DFT results

compound & symmetry & system & theory & result \\
\hline
NpAs & R-3m & - & DFT (r2SCAN) & crystallographic density D$_x$ 9.82 g cm⁻³; energy relative to the most stable decomposition products -281 meV atom⁻¹; cohesive energy (E$_{coh}$) 5.09 eV per atom; electronic density of states at the Fermi level N(E$_F$) 0.13 per eV per atom \\
YNi4Sn2 & P42/mnm & interstitial H & DFT (r2SCAN) & single-atom hydrogen binding energy in the host 0.28 eV; V(host + one H atom) − V(host) 3.1 Å3; Δμ$_{tot}$ of the cell upon incorporation of a single H atom -1.62 μB \\